Calculations on ThSe2Cl2 (C2/m) (+3% biaxial strain in the (001) plane, other dimensions held) with HSE06+D3(BJ) yield a computed lowest direct band-gap energy E<sub>dir</sub> of 1.955 eV, an E<sub>strained</sub> − E<sub>unstrained</sub> of 11.95 meV/atom and an average in-plane normal stress (+ tensile, − compressive) of 2.146 GPa.